Task: estimate the r2SCAN+rVV10 with HSE06 band edges result for BiFeO3(11-20) [R3c] covered by InGaP2(112) [P-4m2] [zincblende (110)].
Answer: VBM of InGaP2 relative to BiFeO3 1.56 eV and CBM of InGaP2 relative to BiFeO3 -0.04 eV